Compound  Symmetry  Theory  Remark  Mixing enthalpy with respect to C2/m K2Cd2STe2 and C2/m K2Cd2SSe2 [meV per atom]
Cd2K2STeSe  Cm  LDA  doubtful: it includes the strain energy of another functional's geometry  5.321